Calculations on Se6TiTl3U2 (space group C2/m) with r²SCAN+rVV10 yield an E_f of -1.12 eV/atom.

Calculations on NbAuAl2 (space group P4/mmm) with DFT-r2SCAN (remark: metallic, and in good metals electrons carry most of the heat) yield a Pugh ratio (K/G) of 2.05, a compressional wave velocity of 5.38 km s⁻¹, a shear wave velocity of 2.92 km s⁻¹, an average acoustic velocity of 3.26 km s⁻¹, a Debye temperature of 384 K and a minimum phonon thermal conductivity of 0.98 W/mK.

Calculations on Fe4TiV3 (space group P4/mmm) with DFT-r2SCAN yield a titanium electric field gradient (Vzz) of -0.17 ×10²¹ V/m², an EFG asymmetry (Ti) of 0.00, a magnitude of the Ti quadrupole coupling constant of 1.04 MHz and a highest-frequency Ti NQR line of 0.223 MHz.

Calculations on FeNb3Ta4 (space group P4/mmm) with DFT-r2SCAN yield a real part of the dielectric function at 633 nm of -7.2 and an ε″(633 nm) of 19.

Calculations on Al12CuSc4 (space group Im-3m) with DFT-r2SCAN yield a shortest Cu–Al bond length of 2.40 angstrom, an Al–Al nearest-neighbor distance of 2.73 angstrom and a shortest Sc–Al bond length of 2.95 angstrom.

With DFT-r2SCAN, we obtain for Ge2LaMgNi2 (space group P-3m1) an E_f of -0.61 eV/atom.

With DFT-r2SCAN, we obtain for CCo2La2Si2 (space group C2/m) an E_f of -0.57 eV/atom.

Calculations on CrMg30O32Sr (space group P4/mmm) with r²SCAN+U shifted to the HSE06 gap yield a refractive index in the long-wavelength limit of 1.71, a high-frequency dielectric constant of 2.92, a refractive index at 589 nm of 1.73, a static electronic birefringence of 0.005, a 589 nm birefringence of 0.005 and a direct optical absorption onset E_onset at 1 μm⁻¹ of 6.39 eV.

With DFT-r2SCAN, we obtain for Au2B2S3Se (space group C2) an occupied S 3p band centre relative to the VBM of -4.55 eV.

With DFT-r2SCAN, we obtain for FeHfRuTi (space group P4mm) a mean atomic volume of 15.0 Å3/atom.

With DFT-r2SCAN, we obtain for Mn3RuZr2 (space group Cmcm) a Mn–Mn nearest-neighbor distance of 2.52 angstrom, a shortest Mn–Ru bond length of 2.60 angstrom and a shortest Zr–Ru bond length of 2.99 angstrom.

Calculations on La2LiNbO6 (space group P2_1/c) with DFT-r2SCAN yield a second-order elastic constant C11 of 209 GPa, a second-order elastic constant C12 of 64.0 GPa, a second-order elastic constant C13 of 78.6 GPa, a second-order elastic constant C22 of 132 GPa, a second-order elastic constant C23 of 76.1 GPa and a second-order elastic constant C33 of 169 GPa.

With DFT-r2SCAN, we obtain for CsLiO8Re2 (space group P-3m1) a formation energy relative to the convex hull of 12 meV/atom, an energy of cohesion of 5.35 eV/atom, a density of 4.63 g cm⁻³ and an energy of formation including the spin-orbit interaction of -2.003 eV/atom.

Calculations on HfMnAl2 (space group Cmcm) with DFT-r2SCAN yield a bulk elastic modulus of 117 GPa.

Calculations on the 193Ir Mössbauer resonance in Hf2IrZr (space group Cmcm) with DFT-r2SCAN yield an isomer shift (IS) at the Ir site relative to Ir metal of 2.58 mm/s.

With DFT-r2SCAN, we obtain for GdPdZn (space group P-62m) a Zn 3d orbital occupancy per atom of 10 and a centre of gravity of the occupied Zn 3d states with respect to the Fermi energy of -7.24 eV.